Simulation summary

r2SCAN+SOC predicts that a (10-11)-oriented surface of rhombohedral IrRh2In4 (R-3m, rhombohedral) (3.8 Å thick) has a density of states within about 0.2 eV of the Fermi level of 0.615 states/eV per atom.
HSE06 gives a (10-10)-oriented surface of hexagonal Zr3Rh2PdAl3 (P-62m, hexagonal) (6.2 Å thick) a density of states within about 0.2 eV of the Fermi level of 0.719 states/eV per atom.
PBEsol gives hexagonal ScIrSn (P-62m, hexagonal) a density of states within about 0.2 eV of the Fermi level of 0.556 states/eV per atom.
r2SCAN gives the (110) surface of Ti2W (I4/mmm) (6.8 Å film) a density of states within about 0.2 eV of the Fermi level of 1.653 states/eV per atom.